- single Cu adatom at a type-A step edge (square microfacet) of Os(0001): PBEsol (remark: the same calculation in r2SCAN+rVV10 missed its lab check on metal adatoms) adsorption energy of the adatom attached to the step from the lower terrace, free-atom reference (negative = bound) -4.643 eV
- P21/c HfO₂ with 6.25% of the cations replaced by K, charge-balanced by O vacancies at 4.69% site concentration, fully relaxed, single Hf₃₀K₂O₆₁ SQS: PBEsol one third of the trace of the static dielectric tensor at fixed strain 17.8, ε_min^S (static, smallest principal value) 15.2, intermediate principal static dielectric constant at constant strain 18.9, ε_max^S (static, largest principal value) 19.1
- amorphous 10:1:1 indium-gallium-zinc oxide, O atom (bonded to 4 In at 2.18 to 2.31 Å), melt-quench model no. 5, without defects: r2SCAN with semicore states (remark: such values missed their lab check; a learned potential made the glass) nuclear quadrupole coupling constant C_Q of ¹⁷O 3.08 MHz
- Si₂=N• dangling bond with added H near the polar-face Si₃N₄/Al₀.₂₅Ga₀.₇₅N interface, 5.3 Å into the a-Si₃N₄ layer from interface 1 with the (0001) metal face of Al₀.₂₅Ga₀.₇₅N: HISS (remark: one site in one model; a lower structure may be missing; not checked against measurements) H binding energy E_b (free-atom reference, positive if bound, E_F at Al₀.₂₅Ga₀.₇₅N midgap) 4.42 eV, E_b vs. free H atom (E_F = E_c of Al₀.₂₅Ga₀.₇₅N, > 0 if bound) 2.44 eV
- GaN, Ta in an interstitial position (Taᵢ), net magnetization 0 μB (q = +5), 1 μB (q = +4): r2SCAN (remark: the same atoms are lower as another defect; an unsure charge correction; this method missed its lab check) (5+/4+) thermodynamic transition level above the valence band edge 0.16 eV, (5+/4+) thermodynamic transition level below the conduction band edge 2.20 eV
- the reaction 1/2 [CoCl2]2(g) + 1/2 Si2H6(g) → Co(s) + SiCl2(g) + 3/2 H2(g): r2SCAN+rVV10//rev-vdW-DF2 (remark: this method missed its lab check, putting depositions too far uphill) ΔE_rxn (electronic) -0.17 eV, Gibbs reaction energy at 200 °C, all gases at 1 bar each -1.02 eV, Gibbs reaction energy at 300 °C, all gases at 1 bar each -1.17 eV, Gibbs reaction energy at 400 °C, all gases at 1 bar each -1.33 eV
- CH3C(CH2)N adsorbed on Si-terminated CoSi2(111) precovered with 2.7 Co per nm², 1.12 nm² cell: rev-vdW-DF2 closest C(ads)–Si(surf) contact 1.96 Å, closest N(ads)–Si(surf) contact 1.76 Å, closest N(ads)–Co(surf) contact 1.94 Å, longest carbon-hydrogen bond length in the adsorbate 1.11 Å, longest carbon-carbon bond length in the adsorbate 1.50 Å, C–N bond length in the adsorbate 1.30 Å
- argutite (GeO₂), N–F complex (N(O)–F(O)), charge +1, spin 1/2, about C2v symmetry, nucleus: Ge with 5 O at 1.86 to 1.88 Å and 1 N at 1.97 Å, 1.97 Å from the atom with the most spin: HSE06 e²qQ/h of ⁷³Ge -11.9 MHz, quadrupolar asymmetry parameter η_Q 0.54, Voronoi atomic spin population ρ -0.007 electrons, integrated s spin density inside the atomic PAW sphere -0.004 electrons, p-orbital spin population in the atom's PAW sphere -0.009 electrons